DFT results

Compound  Case  Functional  Remark  Result
the bcc W(110) / about 10 Å of melt-quenched W2N / bcc W(110) junction  the lowest in energy of 3 small samples, listed from the bottom up, close-packed rows parallel  PBEsol + SOC + Landauer transport  the same calculation in r2SCAN missed its lab check on sharp joins of pure metals; a learned potential made the glass; the film has reacted with the leads  specific resistance 4.15 fΩ m²; mean electron reflection probability 75.5 %; area-normalised Landauer conductance, G/A 0.1818 ×10¹⁵ S/m²
vapor-phase conversion of MoOF4 and CO to MoF4 and CO2 via oxygen transfer  -  PBE0-D3(BJ)//ωB97X-D3(BJ)  the same calculation in ωB97M-V missed its lab check on transition metals' reaction enthalpies  enthalpy change of the reaction at 298 K -5.8 kJ/mol
reaction of HF with Si(OSiH3)F2–OSiH3 (model compound for SiO2) that cleaves the Si–O linkage in aqueous solution  3 further explicit waters, etchant at 1 mol/L, associative path  r²SCAN-D4/SMD//B3LYP-D4  this method missed its lab check  Gibbs energy of activation at 25 °C taken as the largest increase from the reactants or any preceding minimum 43.1 kJ/mol; log10 of the pseudo-first-order Eyring rate constant per bond in s⁻¹ at 25 °C and 1 mol/L etchant 5.2
NH2/NH-terminated a-Si3N4 (4.3 NH2 nm⁻², 4.3 NH nm⁻²)  etch step (*N)3SiF + HF(g) + H2O(g) → (*N)2SiF2 + *NH + H2O(g) (HF breaking the Si-N back bond, with H2O as the proton's relay), at the Si that starts bonded to F at 1.61, N at 1.74, N at 1.74 and N at 1.75 Å, whose 1.74 Å bond breaks, 1.16 nm² cell  RPBE//r²SCAN+rVV10  not checked against measurements; one patch of a glass that a learned potential made; one site of one small amorphous model; the surface is metastable, as it has a lower form  energy of co-adsorption of both molecules prior to reaction (exothermic negative) -0.58 eV